DFT results

When scandium aluminum nitride (Sc₂AlN₃) (I4/mmm) (at 4.5 GPa) is calculated with r²SCAN, the atomic volume is 10.3 Å3/atom.

We ran SG4 on LuTaN₂O (Ima2) and found that its atomic volume is 12.0 Å3/atom.